MgZrCoIn (space group P4222) was studied in PET-OMat-S (machine-learned potential), where its volume equals 18.4 Å^3/atom.
BiAs7S12 (space group Pm, #6) (+0.8% biaxial strain in the (010) plane) was studied in PET-OMAD-S+D3(BJ) (machine-learned potential), where its volume equals 19.9 Å^3/atom.